r2SCAN+rVV10 run on 4-atom molybdenum nucleus on the clean IrO2(110) surface, lowest heaped or upright form (remark: may include a change of the surface itself; the thin slab distorts) finished: smallest Mo-Mo separation within the cluster = 2.28 Å, minimum distance to surface O atoms = 1.95 Å, net Bader charge of the cluster = 3.29 e, cluster net spin magnetic moment from Hirshfeld analysis = 0.9 Bohr magnetons, binding energy of the cluster to the surface, relative to the free cluster in the same frozen geometry (positive if bound) = 14.87 eV